Computed values

- cubic Cu (Fm-3m, #225), C_i–S_Cu defect pair, 108-atom host supercell, defects separated by 3.43 Å, no host atom adjacent to both, 6 copper atoms next to the carbon: RPBE on rescaled r²SCAN geometries (remark: not checked against measurements) binding energy (positive if they attract) 0.110 eV
- one In atom on defect-free freestanding single-layer 1H-WSe2: RPBE on r²SCAN+rVV10 geometries (remark: the same calculation in r2SCAN+rVV10 missed its lab check) binding energy (at its deepest site, against the free atom, positive if bound) 0.10 eV, energy relative to the free atom (at the transition state for passing through) 5.71 eV
- K adatom on a free-standing 1H-MoS2 monolayer with two neighbouring V_S2 column vacancies, top and bottom S missing in each: rev-vdW-DF2 on r²SCAN+rVV10 geometries (remark: the same calculation in r2SCAN+rVV10 missed its lab check) binding energy (at its deepest site, against the free atom, positive if bound) 2.90 eV, energy relative to the free atom (at the transition state for passing through) 2.34 eV, energy relative to an adatom on the pristine sheet (at its deepest site) -1.29 eV, energy relative to an adatom on the pristine sheet (at the transition state for passing through) 3.96 eV
- hexagonal Ru (P63/mmc, #194), pair of substitutional titanium (replacing ruthenium) and interstitial carbon atoms, 96-site supercell, pair separation 4.52 Å, 1 common host neighbor, C coordinated by 6 Ru: RPBE on rescaled r²SCAN geometries (remark: not checked against measurements; may not be converged with the k-mesh) binding energy (positive if they attract) 0.042 eV
- single Mo atom on freestanding monolayer 1H-TaS2 with a V_Ta defect: RPBE on rev-vdW-DF2 geometries (remark: the same calculation in r2SCAN+rVV10 missed its lab check) binding energy (at its deepest site, against the free atom, positive if bound) 10.58 eV, energy relative to an adatom on the pristine sheet (at its deepest site) -6.73 eV
- single Ag atom on S-deficient freestanding monolayer 1H-WS2, two neighbouring S atoms removed from the top surface: RPBE on r²SCAN+rVV10 geometries (remark: the same calculation in r2SCAN+rVV10 missed its lab check) binding energy (at its deepest site, against the free atom, positive if bound) 1.31 eV, energy relative to the free atom (at the transition state for passing through) 5.04 eV, energy relative to an adatom on the pristine sheet (at its deepest site) -1.28 eV, energy relative to an adatom on the pristine sheet (at the transition state for passing through) 5.07 eV
- one Li atom on free-standing monolayer 1H-MoS2 with three empty S columns about one ring: HSE06+rVV10 on r²SCAN+rVV10 geometries (remark: the same calculation in r2SCAN+rVV10 missed its lab check) binding energy (at its deepest site, against the free atom, positive if bound) 3.14 eV, energy relative to the free atom (at the transition state for passing through) -0.65 eV, energy relative to an adatom on the pristine sheet (at its deepest site) -1.21 eV, energy relative to an adatom on the pristine sheet (at the transition state for passing through) 1.28 eV
- hafnium adatom on freestanding polycrystalline-type graphene with a 21.8° tilt grain boundary of pentagon-heptagon (5-7) dislocations: r²SCAN+rVV10 (remark: this method missed its lab check) binding energy (at its deepest site, against the free atom, positive if bound) 2.77 eV, energy relative to the free atom (at the transition state for passing through) 1.69 eV, energy relative to bulk Hf (at its deepest site) 3.92 eV, energy relative to bulk Hf (at the transition state for passing through) 8.38 eV, energy relative to an adatom on the pristine sheet (at its deepest site) -1.13 eV, energy relative to an adatom on the pristine sheet (at the transition state for passing through) 3.33 eV
- one Mo adatom on free-standing monolayer 1H-MoS2 with two S vacancies, one per face at the closest possible separation, under 6% biaxial tensile strain: HSE06+rVV10 on r²SCAN+rVV10 geometries (remark: the same calculation in r2SCAN+rVV10 missed its lab check) binding energy (at its deepest site, against the free atom, positive if bound) 5.78 eV, energy relative to the free atom (at the transition state for passing through) -4.50 eV, energy relative to an adatom on the pristine sheet (at its deepest site) -3.40 eV, energy relative to an adatom on the pristine sheet (at the transition state for passing through) -2.12 eV
- individual K atom on a free-standing 1H-MoSe2 monolayer in which O occupies one Se site of the upper Se plane: rev-vdW-DF2 on r²SCAN+rVV10 geometries (remark: the same calculation in r2SCAN+rVV10 missed its lab check) binding energy (at its deepest site, against the free atom, positive if bound) 1.87 eV, energy relative to the free atom (at the transition state for passing through) 5.60 eV, energy relative to an adatom on the pristine sheet (at its deepest site) -0.60 eV, energy relative to an adatom on the pristine sheet (at the transition state for passing through) 6.87 eV
- one Pt atom on defect-free freestanding single-layer 1T-ZrS2: RPBE on r²SCAN+rVV10 geometries (remark: the same calculation in r2SCAN+rVV10 missed its lab check) binding energy (at its deepest site, against the free atom, positive if bound) 3.97 eV
- one Bi atom on free-standing graphene with a divacancy rebuilt as three pentagons and three heptagons: rev-vdW-DF2 on r²SCAN+rVV10 geometries (remark: the same calculation in r2SCAN+rVV10 missed its lab check) binding energy (at its deepest site, against the free atom, positive if bound) 0.84 eV, energy relative to the free atom (at the transition state for passing through) 7.46 eV, energy relative to an adatom on the pristine sheet (at its deepest site) -0.65 eV, energy relative to an adatom on the pristine sheet (at the transition state for passing through) 7.64 eV
- lone iron adatom on suspended monolayer 1H-MoS2 with one Mo and three of its coordinating S atoms missing, cut from the upper surface: rev-vdW-DF2 on r²SCAN+rVV10 geometries (remark: the same calculation in r2SCAN+rVV10 missed its lab check) binding energy (at its deepest site, against the free atom, positive if bound) 5.57 eV, energy relative to an adatom on the pristine sheet (at its deepest site) -3.29 eV
- single Ti atom on Se-deficient freestanding monolayer 1H-WSe2, two neighbouring Se atoms removed from the top surface: r²SCAN+rVV10 (remark: this method missed its lab check) binding energy (at its deepest site, against the free atom, positive if bound) 5.12 eV, energy relative to bulk Ti (at its deepest site) -0.25 eV, energy relative to an adatom on the pristine sheet (at its deepest site) -3.58 eV
- one Se atom on free-standing monolayer h-BN with a single B vacancy: rev-vdW-DF2 on r²SCAN+rVV10 geometries (remark: barely checked against measurements) binding energy (at its deepest site, against the free atom, positive if bound) 5.98 eV, energy relative to an adatom on the pristine sheet (at its deepest site) -5.31 eV
- cubic Al (Fm-3m, #225), Ti_Al–S_Al pair (with S off-center), separated by 2.47 Å, their lattice sites by 2.82 Å, 2 host atoms adjacent to both, 3 Al around S, 108-site supercell: RPBE on rescaled r²SCAN geometries (remark: the same calculation in r2SCAN missed its lab check on indium's pairs in Cu and Ag; takes r2SCAN's k-mesh correction, which is too large for this functional; may include binding to the vacancy beside S; the interaction reaches far, so further shells and periodic images may matter) binding energy (positive if they attract) 0.172 eV